DFT results

[v2-sregTM] intermetallic AuCu2(001) slab (I4_1/amd), 5.7 Å slab: density of states N(E) averaged over approximately EF ± 0.2 eV = 0.342 states/eV per atom
[DFT (r2SCAN)] intermetallic ZrRhZnIn(110) slab (F-43m), 9.1 Å slab: density of states N(E) averaged over approximately EF ± 0.2 eV = 0.668 states/eV per atom
[DFT (PBEsol)] intermetallic Y2PdAg (P4/mmm): density of states N(E) averaged over approximately EF ± 0.2 eV = 0.779 states/eV per atom, average Fermi velocity = 4.678 10⁵ m/s, G_VRH = 31.58 GPa, aggregate Young's modulus Y (VRH) = 84.42 GPa, C11 = 128.4 GPa, C12 = 64.54 GPa
[hybrid DFT (HSE06)] niobium vanadium silicide Nb2VSi2 (P4/mbm): density of states N(E) averaged over approximately EF ± 0.2 eV = 0.461 states/eV per atom
[hybrid DFT (HSE06)] intermetallic NiCu3(100) slab (I4/mmm), 5.3 Å slab: density of states N(E) averaged over approximately EF ± 0.2 eV = 0.234 states/eV per atom
[SG4] intermetallic Sr2Pd2Ga(100) slab (Fdd2), 7.6 Å slab: density of states N(E) averaged over approximately EF ± 0.2 eV = 0.735 states/eV per atom
[DFT (r2SCAN)] intermetallic WMo3Ru4(11-20) slab (P-6m2), 6.9 Å slab (remark: doubtful): density of states N(E) averaged over approximately EF ± 0.2 eV = 1.101 states/eV per atom
[DFT (PBEsol)] Ca2YZn3 (P4/mmm): density of states N(E) averaged over approximately EF ± 0.2 eV = 0.726 states/eV per atom, G_VRH = 26.29 GPa, aggregate Young's modulus Y (VRH) = 65.93 GPa, C11 = 64.72 GPa, C12 = 36.99 GPa, C13 = 32.85 GPa
[hybrid DFT (HSE06)] intermetallic NiAu2Sn4(001) slab (C2/m), 11.5 Å slab: density of states N(E) averaged over approximately EF ± 0.2 eV = 0.341 states/eV per atom
[DFT (r2SCAN)] intermetallic NiCu3Al3 (R3m): density of states N(E) averaged over approximately EF ± 0.2 eV = 0.320 states/eV per atom
[hybrid DFT (HSE06)] intermetallic Ti3Au4 (I4/mmm): density of states N(E) averaged over approximately EF ± 0.2 eV = 0.338 states/eV per atom, spin polarization near EF = 1.76 %, maximum atom-resolved spin moment = 0.673 μ_B
[vdW-DF2] intermetallic Ca2ScCu9(100) slab (C2/m), 12.2 Å slab: density of states N(E) averaged over approximately EF ± 0.2 eV = 0.519 states/eV per atom
[r²SCAN+SOC] intermetallic TiMo8 (C2/m): density of states N(E) averaged over approximately EF ± 0.2 eV = 0.523 states/eV per atom
[GAM] zirconium indium telluride ZrInTe (I4/mmm), (100) surface, 6.0 Å slab (remark: doubtful): density of states N(E) averaged over approximately EF ± 0.2 eV = 0.860 states/eV per atom
[HSE12s] intermetallic NiFe, slab cut parallel to the (110) plane, thickness ≈ 10 Å, indexed as {110} in the underlying cubic cell, Mn substituted for the outermost Fe: density of states N(E) averaged over approximately EF ± 0.2 eV = 0.227 states/eV per atom, spin polarization near EF = 9.21 %, maximum atom-resolved spin moment = 4.386 μ_B
[optB88-vdW] intermetallic Ta5W3 (P4/mmm): density of states N(E) averaged over approximately EF ± 0.2 eV = 0.886 states/eV per atom
[DFT (r2SCAN)] magnesium titanium carbide MgTi2C (P6_3/mmc), (10-10) surface, 13.3 Å slab: density of states N(E) averaged over approximately EF ± 0.2 eV = 0.686 states/eV per atom
[DFT (PBEsol)] Zr4CSb2As(11-20) slab (P-3m1), 5.4 Å slab: density of states N(E) averaged over approximately EF ± 0.2 eV = 0.557 states/eV per atom
[v2-sregTM] intermetallic Ni3Cu2Ga (P-3m1): density of states N(E) averaged over approximately EF ± 0.2 eV = 0.486 states/eV per atom
[DFT (PBEsol)] Gd2Tl (P63/mmc), (11-20) surface, 5.4 Å film: density of states N(E) averaged over approximately EF ± 0.2 eV = 2.057 states/eV per atom, spin polarization near EF = -32.01 %
[DFT (r2SCAN)] intermetallic PdCd, slab cut parallel to the (110) plane, ca. 11 Å thick, outermost cadmium exchanged for zinc (remark: doubtful): density of states N(E) averaged over approximately EF ± 0.2 eV = 0.389 states/eV per atom
[DFT (PBEsol)] intermetallic Y5RuCu4, slab cut parallel to the (110) plane, thickness ≈ 7 Å: density of states N(E) averaged over approximately EF ± 0.2 eV = 0.841 states/eV per atom
[HSE12] intermetallic Hf2ZrNi(110) slab (P4/mmm), 8.9 Å slab: density of states N(E) averaged over approximately EF ± 0.2 eV = 0.606 states/eV per atom
[DFT (r2SCAN)] strontium nickel silicide SrNiSi3 (I4mm), (100) surface, 12.4 Å slab (remark: doubtful): density of states N(E) averaged over approximately EF ± 0.2 eV = 0.327 states/eV per atom
[optB88-vdW] strontium copper germanide SrCuGe (I4_1md), (100) surface, 8.6 Å slab: density of states N(E) averaged over approximately EF ± 0.2 eV = 0.568 states/eV per atom
[DFT (r2SCAN)] intermetallic ZrAu3(100) slab (Pmmn), 12.0 Å slab: density of states N(E) averaged over approximately EF ± 0.2 eV = 0.583 states/eV per atom
[DFT (r2SCAN)] BaAu2GaSi (P4/nmm), (100) surface, 9.1 Å film (remark: doubtful): density of states N(E) averaged over approximately EF ± 0.2 eV = 0.487 states/eV per atom
[DFT (r2SCAN)] zirconium tantalum molybdenum carbide Zr2TaMoC4 (R3m), (11-20) surface, 8.0 Å slab: density of states N(E) averaged over approximately EF ± 0.2 eV = 0.303 states/eV per atom
[DFT (PBEsol)] intermetallic LaTi2Ga4 (I4/mmm): density of states N(E) averaged over approximately EF ± 0.2 eV = 0.869 states/eV per atom
[optB88-vdW] inverse Heusler Fe2CoSi(110) slab (F-43m), 5.9 Å slab: density of states N(E) averaged over approximately EF ± 0.2 eV = 0.797 states/eV per atom, spin polarization near EF = -25.63 %, maximum atom-resolved spin moment = 2.649 μ_B
[DFT (r2SCAN)] hafnium zirconium bismuth antimonide HfZrBiSb (P-3m1), (11-20) surface, 10.3 Å slab: density of states N(E) averaged over approximately EF ± 0.2 eV = 0.614 states/eV per atom
[hybrid DFT (HSE06)] Rh4Pt5Zn (P4/mmm), (110) surface, 5.8 Å film: density of states N(E) averaged over approximately EF ± 0.2 eV = 0.832 states/eV per atom